First-principles data

* gaseous TiCl3I, name: trichloroiodotitanium: PBE0-D3(BJ)//ωB97X-D3(BJ) (remark: not checked against measurements; probably a little low, as the bonds to iodine come out too short) vertical electron affinity 2.44 eV, VDE of the anion 3.27 eV